r2SCAN gives AgBaS3Y (Cmcm) an electron effective mass along the a axis of 0.44 m_e, an electron effective mass along [010] of 1.0 m_e and a c-axis electron effective mass of 1.1 m_e.
HSE06 predicts that BaEuLiO3 (Cmcm) has a calculated smallest valence-to-conduction band separation at the same k-point of 3.60 eV.
r2SCAN+rVV10 shifted to the HSE06 gap gives C17H14O4 (P-1) a refractive index (589 nm, 23° from c) of 1.60, a 589 nm refractive index along an indicatrix axis inclined at 21° to a of 2.01 and a principal refractive index at 589 nm (40° from b) of 2.72.
r2SCAN shifted to the HSE06 gap gives AgF12Ga3K2 (R-3m) a zero-frequency electronic refractive index of 1.44, an optical dielectric constant of 2.07, a n at 589 nm of 1.45, a birefringence Δn at long wavelengths of 0.013, a birefringence at a wavelength of 589 nm of 0.013 and an Abbe number Vd of 88.